1. HfZrTi2Se8 (Pmm2), +1% biaxial strain in the (001) plane: GFN1-xTB (tight binding) (remark: doubtful: the average over energy may be far from the value at the Fermi level itself, and can even change the other way) electronic DOS in a window of about ±0.4 eV centered on the Fermi energy 0.946 states/eV per atom
2. InAgO (Cmme, No. 67): PBEsol (remark: doubtful: the average over energy may be far from the value at the Fermi level itself, and can even change the other way) electronic DOS in a window of about ±0.4 eV centered on the Fermi energy 0.130 states/eV per atom
3. Ti4W3IrSi8 (Pm, No. 6), pressurized to 8 GPa: PBEsol electronic DOS in a window of about ±0.4 eV centered on the Fermi energy 0.601 states/eV per atom
4. Pt6Si5 (P2_1/m, No. 11), uniaxial strain ε = -2% along [010]: r²SCAN electronic DOS in a window of about ±0.4 eV centered on the Fermi energy 0.143 states/eV per atom, strain energy 2.920 meV atom⁻¹, applied uniaxial stress (σ > 0 for tension) -3.087 GPa
5. TaWMo2Si8 (Cmm2): PBE electronic DOS in a window of about ±0.4 eV centered on the Fermi energy 0.240 states/eV per atom
6. Hf2ZrNbO8 (Pmm2, No. 25): revTPSS (remark: doubtful) electronic DOS in a window of about ±0.4 eV centered on the Fermi energy 0.254 states/eV per atom
7. AgCuMn2As2 (Pm), +0.75% uniaxial strain along [100]: PBE electronic DOS in a window of about ±0.4 eV centered on the Fermi energy 0.454 states/eV per atom, largest local magnetic moment (spin contribution) 3.434 Bohr magnetons, strain energy 0.116 meV atom⁻¹, applied uniaxial stress (σ > 0 for tension) 0.540 GPa
8. Hf2WTiO8 (Pm), -0.8% biaxial strain in the (001) plane: r²SCAN electronic DOS in a window of about ±0.4 eV centered on the Fermi energy 0.272 states/eV per atom, spin polarisation of the electronic states near the Fermi level 61.43 %, largest local magnetic moment (spin contribution) 0.902 Bohr magnetons
9. Ti2NbVS8 (Pmmm, No. 47): PBE electronic DOS in a window of about ±0.4 eV centered on the Fermi energy 0.473 states/eV per atom, spin polarisation of the electronic states near the Fermi level 32.05 %, largest local magnetic moment (spin contribution) 0.973 Bohr magnetons
10. Pt2SSe3 (P21/m), -1% uniaxial strain along [001]: GFN1-xTB (tight binding) (remark: doubtful: it relaxed to a cell whose proportions differ from the given one's by over 8%) electronic DOS in a window of about ±0.4 eV centered on the Fermi energy 0.142 states/eV per atom, strain energy 0.067 meV atom⁻¹, applied uniaxial stress (σ > 0 for tension) -0.110 GPa
11. TaSi2C3 (P3m1, No. 156): PBEsol (remark: doubtful) electronic DOS in a window of about ±0.4 eV centered on the Fermi energy 0.202 states/eV per atom
12. TaRuO4 (Pmmm, No. 47): LDA electronic DOS in a window of about ±0.4 eV centered on the Fermi energy 0.585 states/eV per atom
13. Zr2TiSnTe8 (P2/m, No. 10), uniaxial strain ε = +3% along [100]: r²SCAN electronic DOS in a window of about ±0.4 eV centered on the Fermi energy 0.360 states/eV per atom
14. CaHgFe4O8 (R3m, No. 160): rSCAN electronic DOS in a window of about ±0.4 eV centered on the Fermi energy 0.143 states/eV per atom, spin polarisation of the electronic states near the Fermi level -4.62 %, largest local magnetic moment (spin contribution) 4.010 Bohr magnetons
15. Td-tungsten telluride, uniaxial strain ε = +1% along [010]: r2SCAN+D3(BJ) electronic DOS in a window of about ±0.4 eV centered on the Fermi energy 0.233 states/eV per atom, strain energy 1.365 meV atom⁻¹, applied uniaxial stress (σ > 0 for tension) 1.556 GPa
16. RuPtNi2Al8 (C2, No. 5): revPBE electronic DOS in a window of about ±0.4 eV centered on the Fermi energy 0.463 states/eV per atom